First-principles data

compound & space group & system & functional & remark & result & measured \\
\hline
orthorhombic GeSi$_{5}$ & Imm2 & at 8 GPa & LDA & without LO-TO splitting & highest Γ-point phonon frequency 553 cm^-1 & - \\
tetragonal barium strontium titanium oxide (BaSrTi$_{2}$O$_{6}$) & P4/mmm & -1.2% biaxial strain parallel to (100) & PBEsol & - & calculated band gap E$_{g}$ 1.8 eV & Ba0.5Sr0.5TiO3 (alloy, Pm-3m): optical gap = 3.2 eV (film, spin-coated at 8000 rpm on Si, annealed at 850 C, Tauc plot from reflectance) \\
MgZnHf2O6 & R3 & +0.5% biaxial strain in the (11-20) plane & r2SCAN & - & V/N 11 Å³/atom & - \\
CuPt-ordered InP$_{0.5}$As$_{0.5}$ & R3m & +1.5% biaxial strain parallel to (10$\bar{1}$0) & r2SCAN & - & strain along the (10$\bar{1}$0) plane normal -1.069 % & - \\
monoclinic ordered Hg$_{0.25}$Zn$_{0.75}$S & Pm & at 1.5 GPa & WC & - & calculated band gap E$_{g}$ 1.1 eV & - \\
GaTe & - & sheet & PBE+D4 & - & reciprocal of the direction-averaged inverse hole effective mass 2.211 m₀ & - \\
cubic ordered Ti$_{0.5}$Hf$_{0.5}$O$_{2}$ & F$\bar{4}$3m & +0.5% biaxial strain parallel to (001) & PBEsol & - & strain energy E$_{s}$ 0.242 meV/atom; mean in-plane stress σ$_{∥}$ (positive = tensile) 0.291 GPa & - \\
1T-PtSe2 & P-3m1 & - & PBE+D3(BJ) & - & bulk elastic modulus 70 GPa & - \\